We ran WC on Cd2PbGeAs4 (No. 82) and found that its calculated bandgap energy is 0.00 eV.
We ran EAM (force field) on Pt3Fe (No. 221) (on the lattice of Ni3Fe) and found that its Voigt–Reuss–Hill shear modulus is 63.08 GPa, its E_Hill is 183.3 GPa, its C11 is 669.9 GPa, its C12 is 636.8 GPa, its C44 is 140.5 GPa and its Poisson's ratio (Hill) is 0.453.
We ran PBEsol on CuGa2SnN4 (No. 187) and found that its density of states N(E) averaged over approximately EF ± 0.2 eV is 0.212 states/eV per atom.
We ran LDA on ZrTi3O8 (No. 1) (-1% biaxial strain in the (001) plane) and found that its V/N is 11.6 Å^3/atom.
We ran PBE on an ultrathin sheet of NbWTe4 (+3% biaxial strain in its plane) and found that its ⟨dNN⟩ is 2.771 Å, its thickness t measured between outermost atomic centres is 3.710 Å, its minimum first-shell distance around Nb is 2.809 Å and its d_max from Nb to its first coordination shell is 2.853 Å.
When zincblende AgBr (+0.5% biaxial strain in the (001) plane) is calculated with GFN1-xTB (tight binding), the harmonic mean of the directional hole effective masses is 1.142 m_e, the E_strained − E_unstrained is 0.087 meV atom⁻¹ and the ⟨σ∥⟩ (tension positive) is 0.083 GPa. In the lab, unstrained AgBr (Fm-3m) shows a hole mass of 1.71 m_e (single crystal, polaron mass; one of two values from band anisotropy, cyclotron resonance).
We ran r2SCAN on B2 ZnSc and found that its density of states N(E) averaged over approximately EF ± 0.2 eV is 0.757 states/eV per atom and its ⟨vF⟩ is 4.278 10⁵ m/s.
When MgZnGe2O6 (R3) (+3% biaxial strain in the (0001) plane) is calculated with PBEsol, the out-of-plane strain normal to (0001) is -1.856 %.
We ran PBEsol on Sr2RuSnO6 (No. 12) and found that its density of states N(E) averaged over approximately EF ± 0.2 eV is 0.488 states/eV per atom, its spin polarization near EF is -98.93 % and its maximum spin magnetic moment on a single atom is 1.345 μB.
When Ba2SbNbO6 (No. 38) is calculated with MACE-MPA-0 (machine-learned potential) (remark: without LO-TO splitting), the highest phonon wavenumber at q = 0 (without LO–TO splitting) is 645 1/cm.
We ran LDA on InB3N4 (No. 44) (at 3 GPa) and found that its density of states N(E) averaged over approximately EF ± 0.2 eV is 0.087 states/eV per atom.
We ran PBE0@PBE on an ultrathin sheet of SnMgO2 and found that its ionization energy is 6.03 eV.
We ran PW91 on TiNbCo4Al2 (No. 115) (+1% biaxial strain in the (001) plane) (remark: doubtful: the average over energy may be far from the value at the Fermi level itself, and can even change the other way) and found that its density of states N(E) averaged over approximately EF ± 0.2 eV is 0.925 states/eV per atom.
When ZrN (No. 194) is calculated with PBEsol (remark: doubtful), the E_form is -1.76 eV per atom. Measurements on ZrN (cubic, Fm-3m) find a formation enthalpy of -366 kJ/mol, or -1.9 eV/atom.
We ran PBEsol on SrZrO3 (No. 74) and found that its E_form is -3.39 eV per atom. In experiments on SrZrO3 (Pnma), the formation enthalpy is -1767.3 kJ/mol, or -3.6634 eV/atom (298 K).
When Ru3Co2NiCu2 (No. 21) is calculated with SCAN, the net magnetic moment μ is 0.60 Bohr magnetons per atom.